Formula, Space group, System, experiment, Functional, Remark, Result
Cu4 Mg1 Y1, F-43m, -, -, the RPA on formation and cohesion (on PBEsol's orbitals), -, compound formation energy from RPA total energies -0.25 eV/atom; cohesive energy in the random-phase approximation 3.30 eV/atom
F4 Hg1 Ta1 Ti4, R3m, compare: mixture, -, PBEsol against the same mixture, -, ΔE vs. competing-phase mixture (PBEsol) 69 meV atom⁻¹
K2 Pt1, P63/mmc, -, -, r²SCAN+rVV10, -, V/N 29 A^3/atom
F5 H4 K1, I41/a, -, -, DFT (PBE), -, net spin moment 0.0 Bohr magnetons per atom
Lu3 O12 Sc4 Tl1, Pm, -, -, DFT (r2SCAN), -, V/N 12 A^3/atom
Nd1 Si2 Zn2, I4/mmm, -, -, DFT (r2SCAN), -, formation energy from the elements -0.4 eV/atom
Sr(PF6)2 (strontium hexafluorophosphate), P-4m2, -, -, r²SCAN+rVV10, -, calculated band-gap energy 8.6 eV
Li3NiF6, P1, -, -, r²SCAN+U, the magnetic order is undecided, net spin moment 0.1 Bohr magnetons per atom
RbCoF4, Cm, -, -, r²SCAN+U, the magnetic order is undecided, net spin moment 0.2 Bohr magnetons per atom
Rb2PdS2, Immm, -, -, optB86b-vdW, -, net spin moment 0.0 Bohr magnetons per atom
Fe1 O6 Sn1 Sr2, I4/m, -, -, r²SCAN+U, -, D_calc 5.96 g/cm3; decomposition energy (negative if stable) 52 meV atom⁻¹; electronic density of states at the Fermi level N(EF) 0.03 per eV per atom
F3 O3 Rb1 Tc2, Fdd2, -, -, r²SCAN+rVV10, -, D_calc 4.64 g/cm3; decomposition energy (negative if stable) 183 meV atom⁻¹; crystal binding energy relative to isolated atoms 4.95 eV/atom
Bi1 Gd1 O6 Sc2, P21/m, -, -, DFT (r2SCAN), the magnetic order is undecided, largest atom-resolved magnetic moment 6.84 μ_B; magnetic polarization J 0.00 T; energy change from FM to the most stable non-FM ordering 0.0 meV per magnetic atom
Cr2 H9 N3, Cmm2, -, -, r²SCAN+rVV10, -, D_calc 2.01 g/cm3; crystal binding energy relative to isolated atoms 3.37 eV/atom
CrVMoO6, Cmmm, -, -, r²SCAN+U, -, D_calc 5.27 g/cm3; decomposition energy (negative if stable) 12 meV atom⁻¹
Mn2 Mo1 N4, Fd-3m, -, -, DFT (r2SCAN), -, largest atom-resolved magnetic moment 3.21 μ_B; magnetic polarization J 1.22 T; magnitude of the spin polarization at the Fermi level 76 %; energy change from FM to the most stable non-FM ordering 13 meV per magnetic atom
CuCr2S3Cl, R-3m, -, "CuCr2S3Cl (spinel, Fd-3m): saturation moment per atom = 0.734 μB", DFT (PBE), -, largest atom-resolved magnetic moment 2.66 μ_B; magnetic polarization J 0.00 T; energy change from FM to the most stable non-FM ordering -2 meV per magnetic atom
Cu1 K2 Mn3 P3, P4/nmm, -, -, DFT (r2SCAN), -, net spin moment 0.0 Bohr magnetons per atom
Mo2O5 (molybdenum pentoxide), C2/c, -, -, r²SCAN+U, -, D_calc 5.58 g/cm3; electronic density of states at the Fermi level N(EF) 0.179 per eV per atom
Ir15 Mo4 U1, R-3m, -, -, DFT (r2SCAN), -, D_calc 19.69 g/cm3; decomposition energy (negative if stable) 36 meV atom⁻¹; crystal binding energy relative to isolated atoms 7.13 eV/atom; electronic density of states at the Fermi level N(EF) 0.70 per eV per atom
Cu1 F5 Ni1, P-1, -, -, r²SCAN+U, -, net spin moment 0.0 Bohr magnetons per atom
RbTl4Br2Cl3, Immm, -, -, HSEsol, -, formation energy from the elements -1.2 eV/atom
Ca2 Ge1 N4 Si1, I-4, -, -, r²SCANh, -, calculated band-gap energy 5.1 eV
Sr2LuBiO6, P21/c, -, -, DFT (r2SCAN), -, D_calc 7.50 g/cm3; decomposition energy (negative if stable) -55 meV atom⁻¹; crystal binding energy relative to isolated atoms 5.40 eV/atom